Calculated properties

* Na3Ag3Sb2 [R-3m]: vdW-DF2 (remark: without LO-TO splitting) highest zone-center phonon frequency 190 cm⁻¹
* SrAl2SiSn [P3m1]: DFT-PBEsol (remark: without LO-TO splitting) highest zone-center phonon frequency 324 cm⁻¹